Computed values

Formula & Symmetry & Method & Excess enthalpy over a mechanical mixture of P$\bar{4}$m2 Ir$_3$NiSi$_2$ and P$\bar{4}$m2 Co$_3$NiSi$_2$ [meV/atom] \\
\hline
Co5IrNi2Si4 & I-42m & RPA@r²SCAN & 1.407 \\